DFT results

DFT-HSE06 run on interstitial hydrogen close to the interface between Al2O3 and Al0.25Ga0.75N(0001), N-face (000-1) Al0.25Ga0.75N/Al2O3 interface 2, 0.9 Å on the Al0.25Ga0.75N side, bonded to 1 N in charge state +1, to 2 Al in charge state -1 (remark: one site in one model; its depth differs with its charge; this method missed its lab check; includes rebonding) finished: offset ΔQ of the potential energy minima in the configuration coordinate diagram, +1/-1 = 6.8 amu^½ Å
HISS run on ordered Hf0.5Zr0.5O2 (space group Pc), F–H complex (F_O–H_i), O position, neighbour shell 1 Hf + 2 Zr averaging 2.11 Å, spin moment 1 μB at q = +1, 0 μB at q = 0, metastable at q = 0 (remark: one charge is never the lowest (negative U)) finished: generalized coordinate change ΔQ, charge states +1/0 = 4.95 amu^½ Å, largest atomic displacement between the +1 and 0 charge states = 0.50 Å
DFT-HSE06 run on diamond cubic Si (space group Fd-3m), As on Si's site next to interstitial N, net spin 1 μB at charge +1 and 0 μB at charge 0 (remark: one charge is never the lowest (negative U)) finished: generalized coordinate change ΔQ, charge states +1/0 = 2.50 amu^½ Å, largest atomic displacement between the +1 and 0 charge states = 0.18 Å
DFT-r2SCAN run on hexagonal gallium mononitride, F–Ge complex (F_N–Ge_Ga), spin magnetic moments of 1 and 0 μB in charge states +2 and +1, respectively (remark: one charge is never the lowest (negative U); the pair isn't bound at some charges) finished: generalized coordinate change ΔQ, charge states +2/+1 = 2.70 amu^½ Å, largest atomic displacement between the +2 and +1 charge states = 0.34 Å
DFT-HSE06 run on interstitial H near the interface of Hf0.5Zr0.5O2/SiO2 on Si(001), 1.7 Å into the amorphous SiO2 from interface 2, the first interface of SiO2 with Hf0.5Zr0.5O2, bonded to 1 O at charge +1, bonded to 2 Hf at charge -1 (remark: one site in one model; one charge is only metastable; this method missed its lab check; includes rebonding) finished: offset ΔQ of the potential energy minima in the configuration coordinate diagram, +1/0 = 7.9 amu^½ Å
DFT-HSE06 run on oxygen interstitial close to the amorphous SiO2/amorphous InGaZnO4 interface, d = 4.7 Å from interface 1 (a-InGaZnO4 side), Ga_1In_1O_1 neighbour shell at q = +2, Ga_2In_2 at q = -2 (remark: one site in one model; the defect moves or rebonds away from this site; its depth differs with its charge; this method missed its lab check; includes rebonding) finished: offset ΔQ of the potential energy minima in the configuration coordinate diagram, +2/0 = 20.7 amu^½ Å
DFT-HSE06 run on an O vacancy near the interface of amorphous ZrO2 on amorphous SiO2, 0.6 Å into the amorphous ZrO2 from interface 2, at a site bonded to 1 Si + 2 Zr (remark: one site in one model; the glass itself may hold the carrier; the defect moves or rebonds away from this site; includes a wider rearrangement of the stack; a lower structure may be missing; this method missed its lab check; includes rebonding) finished: offset ΔQ of the potential energy minima in the configuration coordinate diagram, +2/0 = 31.2 amu^½ Å
DFT-HSE06 run on zinc-blende ZnS (space group F-43m), vanadium (V, which isn't a vacancy) on Zn's site, net spin 2 μB at charge +1 and 3 μB at charge 0 finished: generalized coordinate change ΔQ, charge states +1/0 = 2.45 amu^½ Å, largest atomic displacement between the +1 and 0 charge states = 0.23 Å
DFT-HSE06 run on interstitial H near the interface of SiO2 on relaxed Si0.75Ge0.25(001), on the a-SiO2 side, 5.8 Å from interface 2, bonds: 1 O at charge +1, 1 Si at charge -1 (remark: one site in one model; one charge is only metastable; its depth differs with its charge; this method missed its lab check; includes rebonding) finished: offset ΔQ of the potential energy minima in the configuration coordinate diagram, +1/0 = 4.9 amu^½ Å
DD-r2SCAN run on cubic diindium trioxide, Te-on-O substitution (Te_O), spin magnetic moments of 1 and 0 μB in charge states +1 and 0, respectively (remark: one charge is never the lowest (negative U)) finished: generalized coordinate change ΔQ, charge states +1/0 = 6.20 amu^½ Å, largest atomic displacement between the +1 and 0 charge states = 0.38 Å
DD-r2SCAN run on beta-Si3N4 (space group P63/m), Ge on Si's site next to Hf on Si's site, net spin 1 μB at charge -1 and 0 μB at charge -2, in a metastable form at charge -1 (remark: it has rearranged away from the named sites; one charge is never the lowest (negative U)) finished: generalized coordinate change ΔQ, charge states -1/-2 = 15.89 amu^½ Å, largest atomic displacement between the -1 and -2 charge states = 1.10 Å
DFT-r2SCAN run on MgO (space group Fm-3m), Ag on Mg's site, net spin 1 μB at charge 0 and 0 μB at charge -1 finished: generalized coordinate change ΔQ, charge states 0/-1 = 1.33 amu^½ Å, largest atomic displacement between the 0 and -1 charge states = 0.12 Å